Simulation summary

Within r2SCAN+rVV10, Ni substituting for Se in free-standing monolayer 2H-WSe₂ (remark: such values missed their lab check) is found to have a transition level above valence band (0/-1) of 1.60 eV, a transition level below conduction band (0/-1) of 0.10 eV and a transition level relative to the vacuum level (0/-1) of -3.74 eV.
the aqueous cleavage of the Si-O bond of Si(OH)-O at a corner of the prism Si6O9, on the edge between its two triangles, whose other corners bear H (a cluster model of SiO2) by HF (3 additional explicit H₂O, etchant at 1 mol L⁻¹, associative reaction path) was studied in r2SCAN-D4/SMD//B3LYP-D4 (remark: this method missed its lab check), where its Gibbs energy barrier at 25 °C (largest rise from the reactants or any minimum reached first) equals 59.8 kJ/mol and its log10 of the Eyring rate per bond in s⁻¹ (25 °C, 1 mol/L of etchant) equals 2.3.
Be/Si co-substituted wurtzite GaN with cation-site fractions of 25% Be and 25% Si (no applied stress, one SQS realization with cell contents Ga₂₄Be₁₂Si₁₂N₄₈) was studied in r2SCAN+rVV10, where its effective coordination number of Ga equals 3.9, its mean bond length of Ga equals 1.922 Å, its effective coordination number of Be equals 3.7, its mean bond length of Be equals 1.781 Å, its effective coordination number of Si equals 3.9 and its mean bond length of Si equals 1.759 Å.
An O atom (neighbours Ga at 1.87 Å (which has 5 O), Ga at 1.93 Å (4 O), In at 2.15 Å (6 O); 2.85 Å from the defect) at an O vacancy (charge +1; the missing O was bonded to 1 In, 2 Ga and 1 Zn; nearest metals Ga at 1.8 Å, In at 2.3 Å, Zn at 2.7 Å, Ga at 2.8 Å and Zn at 3.2 Å) in amorphous InGaZnO_x (In/Ga/Zn molar ratio 1/4/1) was studied in LAK on r2SCAN geometries (remark: not checked against measurements; a learned potential made the glass; this form is never the stable one in HSE06), where its isotropic ¹⁷O hyperfine coupling equals -76.5 MHz, its principal ¹⁷O hyperfine value (smallest in size) equals -67.6 MHz, its principal ¹⁷O hyperfine value (middle in size) equals -68.2 MHz and its principal ¹⁷O hyperfine value (largest in size) equals -93.8 MHz.
Within HSE06 on r2SCAN geometries, an H atom (neighbours Zn at 1.75 Å (which has 2 O), In at 1.81 Å (4 O); nearest O at 2.74 and 2.81 Å) at an O vacancy holding one H (charge -1; as H on metal; the missing O was bonded to 1 In and 2 Zn; nearest metals Zn at 1.9 Å, In at 2.4 Å, Zn at 2.8 Å, Ga at 3.2 Å and Ga at 3.4 Å) in a-InGaZnO₄ (low density, 5.24 g/cc) (remark: such values missed their lab check, which had only other elements; a learned potential made the glass; metals trap two of the electrons, and in HSE06 such forms are almost never as stable as charge +1; the sign means little, as η is near 1) is found to have a quadrupole coupling C_Q of ²H of 0.041 MHz and a field-gradient asymmetry η of 0.96.
Within r2SCAN-D4//PBE0-D3(BJ), the gas-phase reaction WCl2(OiPr)4 → WCl(OiPr)4 + Cl is found to have a bond dissociation enthalpy at 298 K of 355.3 kJ/mol.
The reaction Hf(NEtMe)4 → HfC12H32N4* (in which the surface's N-Si bond parts; Hf(NEtMe)4 = tetrakis(ethylmethylamido)hafnium) on amorphous Si3N4 with 4.3 NH2 and 4.3 NH per nm² (2.33 nm² cell, gas at 10 Pa) was studied in transition-state theory on ωB97M-V//r2SCAN+rVV10 (remark: r2SCAN+rVV10 missed its lab check on sticking probabilities; its edge-sharing tetrahedra may be unusually reactive; one patch of a glass that a learned potential made; other bonds change too; the slab has a lower form; with estimated vibrations), where its log10 of the net rate per site in s⁻¹, ignoring competing reactions (150 °C) equals -6.0, its log10 of the net rate per site in s⁻¹, ignoring competing reactions (250 °C) equals -5.8, its log10 of the net rate per site in s⁻¹, ignoring competing reactions (350 °C) equals -5.7 and its log10 of the net rate per site in s⁻¹, ignoring competing reactions (450 °C) equals -5.5.
the reaction SiH3CH3* → SiH2CH3* + H* on Si-terminated IrSi(011) (axes b < a < c) was studied in harmonic transition-state theory on rev-vdW-DF2 (remark: this method missed its lab check on barriers; the saddle has no imaginary mode on a rigid slab; it probably has a faster way to split; the saddle is mainly another motion than the bond's breaking), where its log10 of the forward rate constant in s⁻¹ (200 °C) equals 12.0, its log10 of the forward rate constant in s⁻¹ (300 °C) equals 12.0, its log10 of the forward rate constant in s⁻¹ (400 °C) equals 12.1, its log10 of the backward rate constant in s⁻¹ (300 °C, per site at unit coverages) equals -0.3 and its log10 of the reaction probability per collision from the gas (300 °C) equals -0.3.
gaseous SnMe3(OAc) (name: (acetato)trimethyltin) was studied in ωB97X-D3(BJ), where its smallest C-Sn-O angle equals 82 degrees, its largest C-Sn-O angle equals 149 degrees and its O-Sn-O angle equals 52 degrees.
Within r2SCAN+rVV10, CHF₃ adsorption complex on hydroxylated rutile SnO₂(110) (4.7 terminal OH/nm², 4.7 bridging OH/nm²) (undissociated, 0.78 molecules/nm²) is found to have a net Bader charge on the adsorbate of -0.02 e and a vacuum level shift on adsorption of 0.31 eV.
aluminum-doped HfO₂, antipolar orthorhombic phase (Pbca), 18.8% of cation sites doped, 4.69% of oxygen sites vacant as compensation (no applied stress, one SQS realization with cell contents Hf₂₆Al₆O₆₁) was studied in r2SCAN+rVV10, where its volume per cation site equals 32.12 Å³.
the decomposition of surface-bound SiH₃SiH₂SiH₂ to surface-bound SiH₃SiH₂ and SiH₂ on silicon-terminated NbSi₂(101̄2) was studied in r2SCAN+rVV10//rev-vdW-DF2 (remark: the same calculation in rev-vdW-DF2 missed its lab check), where its activation barrier from the adsorbed reactant equals 0.43 eV.
Within rev-vdW-DF2, the reaction cyclo[CH(O)CHCH2CH2CHCH]* → cyclo[CH(O)CHCH2CHCHCH]* + H* on Rh(211) (remark: this method missed its lab check) is found to have an activation barrier from the adsorbed reactant of 0.26 eV.
one aluminum atom incorporated on the nickel sublattice of NiSi at 5.0 Å below the Ni/Si-terminated (010) face (shortest axis b, longest axis c) was studied in r2SCAN+rVV10 on rescaled rev-vdW-DF2 geometries (remark: the same calculation in rev-vdW-DF2 missed its lab check on pure metals), where its substitution energy (Al taken from solid Al, Ni returned to ferromagnetic solid Ni) equals 2.11 eV.
gaseous Zn2(C10H14NO)2(Et)2 (C10H14NO has SMILES Cc1cccc(CC(C)(C)[O-])n1) (from the crystal with space group P1, 1 formula unit per primitive cell) was studied in rev-vdW-DF2, where its dipole moment equals 2.58 D, its mean Zn-N bond length equals 2.186 Å, its mean Zn-O bond length equals 2.035 Å and its mean Zn-C bond length equals 1.981 Å.
Within r2SCAN-D4//ωB97X-D3(BJ), the gas-phase dissociation CoCl2(NHMe2) → CoCl(NHMe2) + Cl (remark: not checked against measurements) is found to have a bond dissociation energy at 0 K of 3.77 eV.
an isolated Kr⁰–Pd⁰ atom pair (spin-polarized (unrestricted), lowest state found) was studied in scalar-relativistic r2SCAN, where its expectation value of S² (1.3 Å apart) equals 0.00, its expectation value of S² (1.4 Å apart) equals 0.00, its expectation value of S² (1.5 Å apart) equals 0.00, its expectation value of S² (1.6 Å apart) equals 0.00, its expectation value of S² (1.8 Å apart) equals 0.00 and its expectation value of S² (2 Å apart) equals 0.00.
Within HSE06, interstitial Mg in monoclinic HfO2 (P21/c) is found to have a distance from the Mg atom to its nearest neighbour, O (charge +2) of 1.90 Å, a distance from the Mg atom to its nearest neighbour, O (charge +1) of 1.90 Å and a distance from the Mg atom to its nearest neighbour, O (charge 0) of 1.88 Å.
the Ru/o-Hf₀.₅Zr₀.₅O₂/Ru stack in short circuit ((111)-oriented Pca2_1 film, (0001)-oriented metal) (6 cation planes thick, ordered alloy, hcp Ru strained to fit the film, abrupt single-domain model, polarization counted from cubic fluorite, with 1/2 F added for each outermost cation at its top interface, at the top electrode) was studied in r2SCAN+rVV10 (remark: this method missed its lab check; includes any change in the interface's bonding), where its change in the electron barrier on polarization switching (pointing away from the electrode minus toward it) equals -0.39 eV, its change in the electron barrier on polarization switching (pointing away from the electrode minus toward it, scaled to a thick film) equals -0.34 eV and its effective screening length equals -0.047 Å.
the gas-phase dissociation As(OEt)3 → As(OEt)2 + OEt was studied in ωB97M-V//ωB97X-D3(BJ) (remark: not checked against measurements; a structure keeps a stray imaginary mode), where its bond dissociation energy at 0 K equals 3.25 eV.
CCHCO adsorbed on Ru(10-15) was studied in rev-vdW-DF2, where its shortest bond from adsorbate C to surface Ru equals 2.01 Å, its shortest bond from adsorbate O to surface Ru equals 2.18 Å, its C-C bond length within the adsorbate equals 1.44 Å, its C-H bond length within the adsorbate equals 1.10 Å and its C-O bond length within the adsorbate equals 1.34 Å.
Within r2SCAN ΔSCF on r2SCAN+rVV10 geometries, a C atom (in a molecule with no bond to the surface; bonded to 3 H and C; one of 4 alike) of intact adsorbed Zr(NEtMe)4 on amorphous SiO₂ surface with Si-CH₃ species at an areal density of 4.1 nm⁻² (adsorbate coverage of 0.69 per nm²) (remark: not checked against measurements; one small patch, and a learned potential made the glass) is found to have a core-level C 1s binding-energy shift (relative to C bonded to 3 H and C in gaseous Zr(NEtMe)4) of -0.83 eV, an initial-state part of the C 1s shift (relative to C bonded to 3 H and C in gaseous Zr(NEtMe)4) of -0.21 eV and a final-state (screening) part of the C 1s shift (relative to C bonded to 3 H and C in gaseous Zr(NEtMe)4) of -0.62 eV.
Within transition-state theory with Eckart tunneling on r2SCAN-D4//ωB97X-D3(BJ), the bimolecular gas-phase exchange TiF₄ + SiCl₄ → TiClF₃ + SiCl₃F (remark: not checked against measurements) is found to have a log10 of the rate constant in cm³ molecule⁻¹ s⁻¹ (100 °C, high-pressure limit) of -24.5, a log10 of the rate constant in cm³ molecule⁻¹ s⁻¹ (200 °C, high-pressure limit) of -22.3, a log10 of the rate constant in cm³ molecule⁻¹ s⁻¹ (300 °C, high-pressure limit) of -20.9 and a log10 of the rate constant in cm³ molecule⁻¹ s⁻¹ (400 °C, high-pressure limit) of -19.8.
Within ωB97M-V/SMD//B3LYP-D4, the aqueous reaction SiH(OH)(CH3)(SiH3) + H2O2 → Si(OH)2(CH3)(SiH3) + H2O (undissociated molecules at 1 mol/L in pure water, no explicit solvent) (remark: checked against only a few measurements) is found to have a Gibbs energy of reaction at 25 °C of -441.6 kJ/mol and an electronic energy of reaction of -459.6 kJ/mol.
the reaction Ir(CH2CHCH2)(CH2CHCH)* → Ir(CH2CHCH2)* + CH2CHCH* on Al/Ir-terminated IrAl(110) was studied in RPBE//rev-vdW-DF2, where its activation barrier from the adsorbed reactant equals 1.16 eV.
Ru in an interstitial position (Ruᵢ) in α-SnO (P4/nmm, No. 129) was studied in r2SCAN+rVV10 with HSE06 band edges (remark: an unsure finite-size correction; a lower state may be missing; less sure for a partly filled d or f shell; a charge may not be stable; this method missed its lab check), where its transition level above valence band (+2/+1) equals 0.16 eV and its transition level below conduction band (+2/+1) equals 0.11 eV.
Within r2SCAN+rVV10, the reaction O-H* + SiH(NMe2)3 → O-SiH(NMe2)2* + HNMe2 (first ligand exchange) on hydroxylated monoclinic ZrO₂(1̄11) with 4.5 bridging OH/nm² (A = 1.33 nm² per surface cell) (remark: this method missed its lab check on barriers; a more strongly bound state lies off this path) is found to have an activation barrier (from the adsorbed state) of 0.55 eV.
An ordered monolayer of the amine C6H7N (R-NH2 → RNH2*, R = phenyl) on bare Cu(111) (4.55 molecules per nm², 2 per cell) was studied in BEEF-vdW on rev-vdW-DF2 geometries (remark: not checked against measurements; not every molecule is bonded to the surface), where its reaction energy per molecule (from the uncoated surface and the gas, negative if favourable) equals -0.50 eV.
an isolated Ca⁰–Zn⁰ atom pair (spin-polarized (unrestricted), lowest state found) was studied in scalar-relativistic LDA (remark: unlike r2SCAN's), where its net number of unpaired spins (0.3 Å apart) equals 0.00 and its net number of unpaired spins (2.4 Å apart) equals 0.00.
the gas-phase dissociative ionization e⁻ + As(NMe2)3 → As(NMe2)2⁺ + NMe2 + 2 e⁻ was studied in ωB97M-V//ωB97X-D3(BJ) (remark: not checked against measurements), where its thermochemical threshold energy at 0 K equals 8.29 eV.
the HfBr₄/Cu₂O(111) adsorption system with a bare substrate (undissociated, 0.81 molecules/nm²) was studied in rev-vdW-DF2//r2SCAN+rVV10 (remark: not checked against measurements; partly dissociated, with a bond stretched by over 18%; the gap nearly closes, so it's sensitive to the cell and method; the surface is metastable, as it has a lower form; a bond of the surface opens), where its adsorption energy (negative if bound) equals -3.87 eV.
Zn at the Si position (Zn_Si) in 3C-SiC (charge state 0, 2 unpaired spins, defect concentration 1e20 cm⁻³) was studied in PBEsol (partly with r2SCAN force constants) + T-matrix and Boltzmann transport (remark: the same calculation in r2SCAN missed its lab check; leaves out scattering by the defect's spin or reorientation; may not be converged in the phonon mesh; rough, as its spin state depends on the k-points), where its lattice thermal conductivity at 300 K (with only the defect's mass change) equals 270 W/(m K) and its lattice thermal conductivity at 300 K (with only the defect's force-constant change) equals 203 W/(m K).